{"compound": "Sr3Sn2O7", "space_group": "Cmcm", "system": "Rb substituting for Sr (5-fold site), 1 in 6", "method": "HSE06", "theoretical widest gap in the density of states around EF [eV]": 3.445, "theoretical energy separation between the highest filled and lowest empty states [eV]": 0.000, "net magnetic moment of the simulation cell (spin only) [Bohr magnetons]": 1, "maximum local spin moment [Bohr magnetons]": 0.187}
{"compound": "HfNb2VN4", "space_group": "No. 156", "system": "neutral Nb-on-vanadium antisite defect (Nb_V), 32-atom cell, chemical potentials of the pure elements", "method": "MS-PBEl", "remark": "doubtful: it includes the strain energy of another functional's geometry", "energy of formation [eV]": -0.54}
{"compound": "AsSCl", "space_group": "No. 156", "method": "DD-r2SCANH", "theoretical electronic band gap [eV]": 2.10}
{"compound": "Y2Ir4GeSi3", "space_group": "No. 115", "system": "neutral vacancy on the Ir sublattice (V_Ir) (site 2 of 3), 30-atom cell, chemical potentials of the pure elements", "method": "HSE06", "remark": "doubtful: it includes the strain energy of another functional's geometry", "energy of formation [eV]": 2.91}